Computed values

formula; system; method; remark; harmonic wavenumber (intensity-weighted mean) [cm-1]
α-cristobalite SiO2(101) with 4.9 single silanols per nm²; band of the symmetric N-C stretch of CH3 bonded to N (3 modes per cell) at the reacting site after the step Zn-O-H* + Hf(NMe2)4 → Zn-O-Hf(NMe2)3* + HNMe2 (earlier: ZnMe2 binds at O-H and loses Me as CH4, then H2O replaces the grafted group's Me with OH, releasing CH4), 1.6 nm² cell; PBEsol; "such values missed their lab check in r2SCAN+rVV10; the product may have lower forms"; 955